r2SCAN+rVV10 run on KZrTe2 (R3m) finished: theoretical least direct gap = 0.87 eV
HSE06 run on Rb2DyCuSe3 (P6_3/mmc) (remark: 4f levels left out) finished: theoretical least direct gap = 1.79 eV
HSE06 run on NaBaH3 (Pm-3m) finished: theoretical least direct gap = 3.70 eV
HSE06 run on Cs3AuSn2 (I-42m) finished: theoretical least direct gap = 1.26 eV
r2SCAN+rVV10 run on Cs2HfBr6 (P-3m1) finished: theoretical least direct gap = 3.62 eV
HSE06 run on Y3Mg2N4Cl (P3m1) finished: theoretical least direct gap = 2.44 eV
HSE06 run on NaInTe2 (R-3m) finished: theoretical least direct gap = 0.88 eV
r2SCAN run on Cs3Sc2Sb3 (C2/m) finished: theoretical least direct gap = 1.23 eV